Simulation summary

Within CCSD(T)//ωB97X-D3(BJ), the gas-phase dissociative ionization e⁻ + AlMe(NEt2) → Al(NEt2) + CH3⁺ + 2 e⁻ (remark: not checked against measurements) is found to have a thermochemical threshold at 0 K of 11.47 eV.

Within r2SCAN-D4//ωB97X-D3(BJ), the gas-phase dissociative ionization e⁻ + Sr(C5Me5) → Sr⁺ + C5Me5 + 2 e⁻ (remark: not checked against measurements) is found to have a thermochemical threshold at 0 K of 8.19 eV.

Within CCSD(T)//ωB97X-D3(BJ), the dipolar dissociation (DD) channel e⁻ + SbH2I → I⁻ + [SbH2]⁺ + e⁻ (gas phase) (remark: not checked against measurements) is found to have a thermochemical threshold at 0 K of 7.68 eV.

Within r2SCAN-D4//ωB97X-D3(BJ), the gas-phase dissociative electron attachment e⁻ + In(Me-amd) → In + Me-amd⁻ (Me-amd: N,N'-dimethylacetamidinato) (remark: not checked against measurements) is found to have a thermochemical threshold at 0 K of 1.55 eV.

Within B2GP-PLYP-D3(BJ)//ωB97X-D3(BJ), the gas-phase ion-pair formation e⁻ + CoMe(CO)4 → CoMe(CO)3⁻ + CO⁺ + e⁻ (remark: not checked against measurements; the double hybrid and the other functionals disagree; spin-contaminated) is found to have a thermochemical threshold at 0 K of 15.40 eV.

the gas-phase dissociative ionization e⁻ + AlMeEt → AlEt⁺ + CH3 + 2 e⁻ was studied in CCSD(T)//ωB97X-D3(BJ) (remark: not checked against measurements), where its thermochemical threshold at 0 K equals 9.43 eV.

dissociative electron ionisation of an isolated SiClBr molecule into SiCl⁺, atomic bromine and 2 outgoing electrons was studied in CCSD(T)//ωB97X-D3(BJ) (remark: not checked against measurements), where its thermochemical threshold at 0 K equals 10.98 eV.

Within CCSD(T)//ωB97X-D3(BJ), the dipolar dissociation (DD) channel e⁻ + SeOF4 → F⁻ + [SeOF3]⁺ + e⁻ (gas phase) (remark: not checked against measurements) is found to have a thermochemical threshold at 0 K of 9.95 eV.

the gas-phase ion-pair formation e⁻ + Ni(CO)(PF3) → Ni(PF3)⁻ + CO⁺ + e⁻ was studied in B2GP-PLYP-D3(BJ)//ωB97X-D3(BJ) (remark: not checked against measurements), where its thermochemical threshold at 0 K equals 15.10 eV.

the gas-phase dissociative ionization e⁻ + Al(vinyl)2 → Al(vinyl)⁺ + C2H3 + 2 e⁻ was studied in PBE0-D3(BJ)//ωB97X-D3(BJ) (remark: not checked against measurements), where its thermochemical threshold at 0 K equals 10.01 eV.

the polar dissociation of an isolated IrCl(PF3)2 molecule to IrCl(PF3)⁻ and PF3⁺ by electron impact was studied in B2GP-PLYP-D3(BJ)//ωB97X-D3(BJ) (remark: not checked against measurements; includes a large, rough spin-orbit shift), where its thermochemical threshold at 0 K equals 10.59 eV.

the gas-phase dissociative electron attachment e⁻ + Se(iPr)Cl → Se(iPr)⁻ + Cl was studied in r2SCAN-D4//ωB97X-D3(BJ) (remark: not checked against measurements), where its thermochemical threshold at 0 K equals 0.91 eV.

Within PBE0-D3(BJ)//ωB97X-D3(BJ), the F-loss channel forming SO2(OH)⁻ in DEA to gaseous FSO3H (parent molecule: fluorosulfonic acid) (remark: not checked against measurements) is found to have a thermochemical threshold at 0 K of 1.35 eV.

Within PBE0-D3(BJ)//ωB97X-D3(BJ), the gas-phase ion-pair formation e⁻ + AlMe(NH2) → Al(NH2)⁺ + CH3⁻ + e⁻ (remark: not checked against measurements) is found to have a thermochemical threshold at 0 K of 10.17 eV.

electron-impact dissociative attachment of SnHF2 gas forming SnHF and F⁻ was studied in CCSD(T)//ωB97X-D3(BJ) (remark: not checked against measurements), where its thermochemical threshold at 0 K equals 0.14 eV.

the gas-phase dissociative electron attachment e⁻ + MoCl2Br → MoCl2⁻ + Br was studied in ωB97M-V//ωB97X-D3(BJ) (remark: not checked against measurements), where its thermochemical threshold at 0 K equals 0.87 eV.